When the silicon dimer terminated by HO– (left) and –H (right) at a strain of +1.5% is calculated with r2SCAN ΔSCF with a full core hole, the Si 2p XPS shift of the left-hand atom is 0.79 eV. We ran r2SCAN ΔSCF with a full core hole on the −1.7% strained H2N-Si-O-Si(NH)-F surface dimer and found that its Si 2p XPS shift of the left-hand atom is 1.45 eV and its ΔBE(Si 2p, right atom) is 2.11 eV. When the H3CO–Si–CH2–Si–NH2 surface dimer is calculated with Quantum ESPRESSO (PBE, equivalent core), the Si 2p XPS shift of the left-hand atom is 1.17 eV and the ΔBE(Si 2p, right atom) is 0.74 eV. When Br–Si–CH2–Si–CH3 dimer at ε = +1.5% is calculated with VASP (PBE, half hole), the Si 2p XPS shift of the left-hand atom is 0.55 eV. We ran VASP (PBE, initial state) on HO–Si(O)(O)–Si–CCH dimers at −0.5% strain and found that its Si 2p XPS shift of the left-hand atom is 1.41 eV and its ΔBE(Si 2p, right atom) is 0.09 eV. We ran Quantum ESPRESSO (PBE, equivalent core) on the CH2-bridged silicon dimer with HO (left) and Cl (right) terminations at +1.5% strain and found that its Si 2p XPS shift of the left-hand atom is 0.82 eV and its ΔBE(Si 2p, right atom) is 0.87 eV. We ran Quantum ESPRESSO (PBE, equivalent core) on the −1%-strained H–Si(CH2)–CH2–Si–OH dimer configuration and found that its Si 2p XPS shift of the left-hand atom is 0.57 eV. When the H2N–Si–CH2–Si–SH surface dimer is calculated with Quantum ESPRESSO (PBE, equivalent core), the Si 2p XPS shift of the left-hand atom is 0.74 eV and the ΔBE(Si 2p, right atom) is 0.71 eV. We ran r2SCAN ΔSCF with a full core hole on H3C–Si–CH2–Si–NH2 dimers at −1% strain and found that its Si 2p XPS shift of the left-hand atom is 0.74 eV and its ΔBE(Si 2p, right atom) is 0.71 eV. We ran r2SCAN ΔSCF with a full core hole on the H–Si–O–Si(O)–OH dimer structure and found that its Si 2p XPS shift of the left-hand atom is 1.16 eV and its ΔBE(Si 2p, right atom) is 2.10 eV. When the ClSi–SiCl dimer structure (ε = +1.5%) is calculated with Quantum ESPRESSO (PBE, equivalent core), the Si 2p XPS shift of the left-hand atom is 0.67 eV and the ΔBE(Si 2p, right atom) is 0.67 eV. We ran Quantum ESPRESSO (PBE, equivalent core) on H2N–Si–Si–NH2 dimers at +1.5% strain and found that its Si 2p XPS shift of the left-hand atom is 0.62 eV and its ΔBE(Si 2p, right atom) is 0.57 eV. We ran r2SCAN ΔSCF with a full core hole on the Si–O–Si(O) dimer terminated by H3C on the left and CH3 on the right and found that its Si 2p XPS shift of the left-hand atom is 1.17 eV and its ΔBE(Si 2p, right atom) is 1.69 eV. We ran VASP (PBE, half hole) on the NH-bridged silicon dimer with HS (left) and Br (right) terminations at +0.5% strain and found that its Si 2p XPS shift of the left-hand atom is 0.99 eV and its ΔBE(Si 2p, right atom) is 1.06 eV. We ran VASP (PBE, initial state) on F–Si–NH–Si(O)(O)–NH2 dimers at −1% strain and found that its Si 2p XPS shift of the left-hand atom is 0.96 eV and its ΔBE(Si 2p, right atom) is 1.23 eV. When the CH2-bridged silicon dimer terminated by H3C (left) and OCH3 (right) at a strain of +0.5% is calculated with VASP (PBE, half hole), the Si 2p XPS shift of the left-hand atom is 0.49 eV. We ran VASP (PBE, half hole) on the +0.5%-strained H2N–Si(CH2)–O–Si–F dimer structure and found that its Si 2p XPS shift of the left-hand atom is 1.37 eV and its ΔBE(Si 2p, right atom) is 2.00 eV. When H–Si–Si–CH3 dimers at +1% strain is calculated with Quantum ESPRESSO (PBE, equivalent core), the Si 2p XPS shift of the left-hand atom is 0.22 eV. We ran Quantum ESPRESSO (PBE, equivalent core) on the H–Si(O)–Si–Cl dimer structure subjected to +1.5% applied strain and found that its Si 2p XPS shift of the left-hand atom is 0.48 eV and its ΔBE(Si 2p, right atom) is 0.56 eV. When the Si(O)–Si dimer terminated by H3C (left) and Cl (right) at a strain of +1.5% is calculated with r2SCAN ΔSCF with a full core hole, the Si 2p XPS shift of the left-hand atom is 0.72 eV and the ΔBE(Si 2p, right atom) is 0.82 eV.